Simulation summary

1. InGaZnO4 quenched into the amorphous state at 3 K ps⁻¹, O atom (of a hydroxyl; neighbours Ga at 1.97 Å (which has 4 O), In at 2.19 Å (6 O); H at 0.969 Å; 0.97 Å from the defect) at interstitial H (charge -1; as a hydroxyl; nearest metals Ga at 2.4 Å, Ga at 2.5 Å, Zn at 2.5 Å, Ga at 2.8 Å and In at 2.8 Å): LAK ΔSCF on r2SCAN geometries (remark: a learned potential made the glass; the structure isn't a minimum in HSE06; metals trap two of the electrons, and in HSE06 such forms are almost never as stable as charge +1; includes a lasting rearrangement of the glass; without the cell's charged background, about 0.2 eV higher per unit of positive charge) O 1s XPS binding energy shift vs. the mean over O atoms in the defect-free film 1.07 eV